Simulation summary

MgSe [P42/mnm] / TASK / computed bandgap energy: 5.17 eV; vs experiment: MgSe (zincblende, F-43m): band gap 4.0 eV
InCuSe2 [P-4m2] / B1WC / computed bandgap energy: 0.56 eV; vs experiment: InCuSe2 (chalcopyrite, I-42d): band gap 1.0 eV (298 K)
PbSnTe2 [P-3m1], 1/1 superlattice / r2SCAN+rVV10 / computed bandgap energy: 0.00 eV
FeMnNi2 [P4/mmm], 1/1 superlattice / PBEsol (remark: not the ground state) / total magnetic moment per atom: 1.29 μB per atom
VZrTe4 [P-3m1], 2/2 superlattice / BEEF-vdW / total magnetic moment per atom: 0.22 μB per atom
RuNiSrSiGe [Imm2], 1/1 superlattice / r²SCAN / formation enthalpy: -0.61 eV per atom
In4Ir [Fmmm] / mBEEF / formation enthalpy: -0.12 eV per atom
Sc2AsSb [R-3m] / PBEsol / atomic volume: 22.1 A^3/atom
AgCuRb4P2 [C2/m], 1/1 superlattice / PBEsol / direction-averaged hole mass mh (harmonic mean): 1.552 m_0
MoV2HfN2 [Imm2] / RPA@r2SCAN / formation enthalpy: -0.74 eV per atom
FeTa3 [Cmcm] / HSE06 / electronic DOS in a window of about ±0.4 eV centered on the Fermi energy: 0.543 states/eV per atom
Al4Au3Ba2As [P-4m2] / HSE06 / computed bandgap energy: 0.00 eV
Sn4S4Se3Te [P3m1] / r2SCAN+D3(BJ) / electronic DOS in a window of about ±0.4 eV centered on the Fermi energy: 0.157 states/eV per atom
Hf3Zr3PtPd [R3], 1 + 1 superlattice / r²SCAN / ρ: 11.55 g/cm^3 / average distance from each atom to its closest neighbor: 2.769 angstrom / a: 7.676 angstrom / c-axis length: 9.390 angstrom / average bond length from Zr to its 14 closest atoms: 3.155 angstrom / average bond length from Hf to its 14 closest atoms: 3.150 angstrom
GaFeMnMo [F-43m] / PBEsol / atomic volume: 12.2 A^3/atom
HfZrCSi [Pm] / SevenNet-l3i5 (machine-learned potential) / atomic volume: 15.4 A^3/atom